Calculated properties

We ran HSE06 hybrid DFT on BaPtF₄ [I4/mcm] and found that its theoretical Eg (direct) is 4.23 eV.

When Y₃Mg₂N₄Cl [R-3m] is calculated with HSE06 hybrid DFT, the theoretical Eg (direct) is 2.31 eV.